DFT results

According to HSEsol, the orthorhombic La2Pd2Pt (100) surface in Immm (12.4 Å slab) (remark: doubtful: it includes the strain energy of another functional's geometry) has an E_surf of 1.28 J m⁻².

According to MS-PBEl, the tetragonal Ca2LaY (110) surface in P4mm (5.3 Å slab) (remark: doubtful) has a DOS near E_F (about ±0.2 eV) of 1.498 states/eV per atom.

According to r²SCAN, the hexagonal Ca2IrMg3 (10-10) surface in P63/mmc (15.3 Å slab) has an E_surf of 0.72 J m⁻².

At the PBEsol level, orthorhombic BaBr5PSr3 in Imm2 shows an average electron effective mass of 0.46 m_0.

According to PBEsol, a Cl atom occupying a Te lattice site (Cl_Te) in orthorhombic TeTi in Pnma (1-in-16 replacement) has a DOS near E_F (about ±0.4 eV) of 0.719 states/eV per atom.

According to rSCAN, a Ga atom occupying a B lattice site (Ga_B) (site 5 of 5) in trigonal AlB5N6 in P3m1 (dopant: Ga, 20%) has a computed widest gap in the density of states around E_F of 3.292 eV and a computed energy separation between the highest filled and lowest empty states of 3.292 eV.

According to TM, orthorhombic I3In2Na in Immm has an average electron effective mass of 0.40 m_0.

At the HSE12 level, monoclinic CdHgSe2Te2Zn2 in Pm (remark: doubtful: it includes the strain energy of another functional's geometry) shows a ΔH_mix relative to CdHgZn2Te4 (Pm) and CdHgZn2Se4 (Pm) of 13.02 meV atom⁻¹.

At the r2SCAN+rVV10 level, the tetragonal MnNb2Si2 (100) surface in P4/mbm (6.3 Å slab) (remark: not the ground state) shows a DOS near E_F (about ±0.2 eV) of 0.686 states/eV per atom, a spin polarization near the Fermi level of -24.32 % and a max. atomic spin moment m_s of 3.670 Bohr magnetons.

At the PET-OMat-S (machine-learned potential) level, a Pb atom occupying a Pt lattice site (Pb_Pt) (11-fold site) in trigonal Pt2Si in P31m (1-in-18 replacement) shows an energy of substitution of 1.96 eV.

At the r2SCAN+D3(BJ)-ATM level, a neutral Y vacancy in SrYCuS3 in Cmcm (36-atom cell, from the pure elements) shows a formation energy of 8.59 eV.

At the PBEsol level, the tetragonal BaPtZn3 (100) surface in I4mm (6.6 Å slab) shows a WF of 3.36 eV.

According to vdW-DF2, an Al atom occupying a Sn lattice site (Al_Sn) in monoclinic Nb5Sn in C2/m (1-in-4 replacement) has an energy of substitution of -0.73 eV.

According to mBEEF, the (110) surface of PdNi3 in P4/mmm (5.5 Å film) has a net magnetization of 0.69 μB/atom.

At the PBEsol level, TiPd2SiGe in I4mm shows a cell volume per atom of 15.5 Å3/atom.

At the HSE06 level, the monoclinic Ag2GeHgSSe3 (010) surface in Cm (16.6 Å slab) shows a computed smallest valence-to-conduction band gap at the same k-point of 1.389 eV.

According to r²SCAN, the orthorhombic B2TiW (010) surface in Pmc21 (9.0 Å slab) has an E_surf of 4.16 J m⁻².

At the LDA level, the tetragonal Ni2ScTi (110) surface in P4/mmm (8.5 Å slab) shows a DOS near E_F (about ±0.2 eV) of 0.904 states/eV per atom.

At the r²SCAN level, As substituting for Ge in GeSi11 in R3 (1 in 4) (remark: doubtful) shows an energy of substitution of 0.46 eV.

According to MGGAC, a neutral Ta-on-Zr antisite (Ta_Zr) in trigonal S2TaTe2Zr in P3m1 (24-site supercell) has a DOS near E_F (about ±0.4 eV) of 0.508 states/eV per atom.

According to r²SCAN, a Sn atom occupying a B lattice site (Sn_B) (site 1 of 2) in β-B4MnO7 (1-in-16 replacement) (remark: doubtful) has a net magnetic moment of the simulation cell (spin only) of 19 Bohr magnetons.

According to optB88-vdW, trigonal PoTl2 in P3 has a computed energy separation between the highest filled and lowest empty states of 0.058 eV.

At the r²SCAN level, the tetragonal Ir4Ni5 (110) surface in I4/mmm (22.0 Å slab) shows an E_surf of 2.74 J m⁻².

At the vdW-DF3-opt2 level, rhombohedral CoFe5Mn2 in R3m shows a DOS near E_F (about ±0.4 eV) of 1.584 states/eV per atom.

At the HSE03 level, the orthorhombic C3FeLa3 (110) surface in Cmcm (13.4 Å slab) shows a net magnetization of 0.21 μB/atom.

According to r²SCAN, a neutral Ni vacancy (V_Ni) in tetragonal AsCaNi2Si in I4mm (25-site supercell) has a DOS near E_F (about ±0.4 eV) of 0.574 states/eV per atom.

According to r²SCAN, a neutral Al-on-Ag antisite (Al_Ag) (14-fold site) in monoclinic Ag3Al2Zn3 in C2/m (32-site supercell) has a DOS near E_F (about ±0.4 eV) of 0.229 states/eV per atom.

According to LDA, the monoclinic NbPd (100) surface in C2/m (4.5 Å slab) (remark: doubtful: it includes the strain energy of another functional's geometry) has an E_surf of 2.07 J m⁻².

At the r2SCAN+rVV10 level, the orthorhombic Cr2Pt8V (001) surface in Immm (17.3 Å slab) (remark: doubtful: it includes the strain energy of another functional's geometry) shows an E_surf of 2.43 J m⁻².

According to PBEsol, Ga substituting for Sn (site 2 of 3) in Ca2AgZn3Sn4 in C222 (1 in 12) has a DOS near E_F (about ±0.4 eV) of 0.268 states/eV per atom.

According to LDA, the tetragonal AgCl2Cs (100) surface (5.0 Å slab) has an E_surf of 0.29 J m⁻².

According to HSE06, a Si atom occupying a P lattice site (Si_P) in trigonal BaO8P2Sc in P-3m1 (1-in-6 replacement) (remark: doubtful: it includes the strain energy of another functional's geometry) has an energy of substitution of 2.76 eV.